When RhPtAg2Zn4 [P4/mmm] is calculated with r2SCAN+rVV10, the formation enthalpy is -0.32 eV/atom.
When U3P2Se [C2/m] is calculated with r²SCAN, the volumetric mass density is 9.93 g/cc, the energy relative to the most stable decomposition products is -3 meV/atom, the crystal binding energy relative to isolated atoms is 5.70 eV/atom and the total density of states (TDOS) at EF is 0.48 per eV per atom.
When UCu4In [F-43m] is calculated with PBE, the V/N is 16.4 Å3/atom.
We ran r²SCAN on AgCuF3 [Imma] and found that its formation enthalpy is -1.55 eV/atom.
When Tl₃LuF₆ [P2₁/c] (no spin) is calculated with PBE, the computed smallest direct gap is 4.28 eV.
We ran r2SCAN+rVV10 on Cs₂NaAcI₆ [P2₁/c] and found that its formation enthalpy is -1.75 eV/atom.
When Cu6TaVS8 [F-43m] is calculated with r²SCAN, the net magnetization is 0.00 μB/atom.
We ran r²SCAN on Co2IrPd2 [I4/mmm] and found that its formation enthalpy is 0.02 eV/atom.
We ran r2SCAN+rVV10 on Cs₂LiVF₆ [I4/mmm] and found that its elastic shear modulus is 13 GPa and its elastic modulus is 34 GPa.
We ran r2SCAN+rVV10 on Pb(OH)₂ [Pnnm] and found that its net magnetization is 0.00 μB/atom.
We ran r²SCAN on Li₂TaNbO₄ [P-6m2] and found that its volumetric mass density is 7.52 g/cc, its energy relative to the most stable decomposition products is 56 meV/atom and its crystal binding energy relative to isolated atoms is 6.15 eV/atom.
We ran DD-r2SCANH with spin-orbit coupling on elpasolite Rb₂NaScF₆ and found that its Eg^dir − Eg (DD-r2SCANH) is 0.00 eV.